According to SevenNet-0 (machine-learned potential), ordered Mg₀.₅Zn₀.₅O in P3m1, No. 156 has an energy relative to the Pmc21 order of -5.069 meV/atom.

At the LDA level, ordered CdS₀.₅Se₀.₅ in P3m1, No. 156 (remark: doubtful: it includes the strain energy of another functional's geometry) shows an energy relative to the Pmc21 order of 4.459 meV/atom.